Simulation summary

- In2Ga2AlN5(100) in C2, d_slab = 11.1 Å: HSE06 electron affinity 3.2 eV
- FrCuAs in C2/m, (010) surface, 8.3 Å film: PBEsol electron affinity 3.8 eV
- Mg2Zn2Se3Te(010) in Cm, d_slab = 10.4 Å: MS1 electron affinity 3.3 eV
- RbLi2F3(100) in Immm, d_slab = 5.8 Å: r2SCAN electron affinity 0.6 eV
- Rb2PBr5(100) in I4mm, d_slab = 11.6 Å: WC electron affinity 3.3 eV
- RhPCl2, Te_P center in a sheet, substitution level 1/9: r2SCAN (remark: doubtful) electron affinity 5.6 eV
- Bi2AsS2(010) in C2/m, d_slab = 4.0 Å: LDA electron affinity 4.0 eV
- Lu2ZrO5, (001)-oriented slab, ~11 Å thick, indexed on the ordered crystal's axes, outermost Lu replaced by Y: PBEsol electron affinity 1.2 eV
- RbMgIrCl6 in P312, (11-20) surface, 12.5 Å film: LDA electron affinity 5.5 eV
- SnZrBr6(11-20) in R-3, d_slab = 6.8 Å: rMS-RPBEl electron affinity 3.8 eV
- Sb2Te5 in C2/m, sheet, 3 layers: LDA electron affinity 4.7 eV
- TiRhAs, (110)-oriented slab, with a thickness of about 8 Å, orientation given in the ordered crystal's own axes: PBEsol electron affinity 4.1 eV